Simulation summary

| crystal | system | theory | remark | solute-induced increase in specific grain boundary resistance [fΩ m²] | resistance-area product [fΩ m²] | ⟨R⟩, average electron reflection probability [%] | Landauer conductance per unit cross-sectional area [×10¹⁵ S/m²] |
|---|---|---|---|---|---|---|---|
| W at the Σ3 (112)[1-10] symmetric tilt grain boundary in fcc Ir | substituting for Ir, 2.76 solute atoms per nm² | PBEsol+SOC + Landauer transport | the same calculation in r2SCAN missed its lab check on pure metals' clean boundaries; the solute hardly binds there; the solute's site lies off the boundary plane; may not be converged | 0.091 | 0.692 | 56.8 | 0.8205 |
| H at the Σ3(111)[1-10] coherent twin boundary in fcc Al | interstitial impurity, 7.24 impurity atoms per nm² | PBEsol + Landauer transport | the same calculation in r2SCAN missed its lab check on pure metals' clean boundaries; the solute hardly binds there; the solute's site lies off the boundary plane; may not be converged | 0.139 | 0.271 | 28.5 | 1.053 |